* Th2TiO6 [No. 15]: DFT-r2SCAN shear modulus of elasticity 41 GPa, Young's modulus E 114 GPa
* BaYHO2 [No. 74]: DFT-r2SCAN shear modulus of elasticity 43 GPa, Young's modulus E 110 GPa
* La2Ni2In [No. 65]: DFT-PBEsol shear modulus of elasticity 25 GPa, Young's modulus E 67 GPa
* TiAs2O7 [No. 15]: DFT-r2SCAN shear modulus of elasticity 56 GPa, Young's modulus E 139 GPa
* Y3Sb [No. 86]: DFT-PBEsol shear modulus of elasticity 31 GPa, Young's modulus E 79 GPa
* Al4Nb3O14 [P-1]: DFT-r2SCAN shear modulus of elasticity 94 GPa, Young's modulus E 241 GPa
* Sc2Te3 [No. 70]: DFT-r2SCAN shear modulus of elasticity 26 GPa, Young's modulus E 64 GPa
* Sr3Ca3RhPd2 [No. 189]: DFT-r2SCAN shear modulus of elasticity 17 GPa, Young's modulus E 45 GPa
* Sc3TiRh4BiTe3 [No. 215]: r2SCAN+rVV10 shear modulus of elasticity 55 GPa, Young's modulus E 144 GPa
* Ba12Ga3AlTe2O24 [No. 65]: r2SCAN+rVV10 shear modulus of elasticity 44 GPa, Young's modulus E 115 GPa
* Sc5Ta2N8 [Immm]: DFT-r2SCAN shear modulus of elasticity 162 GPa, Young's modulus E 388 GPa
* TiW4C5 [No. 38]: DFT-r2SCAN shear modulus of elasticity 230 GPa, Young's modulus E 567 GPa